DFT (PBEsol) run on Sr2Au2ZnSi5 (Amm2) (remark: doubtful) finished: ΔH_mix relative to SrAuZn3 (I4mm) and SrAuSi3 (I4mm) = 22.86 meV/atom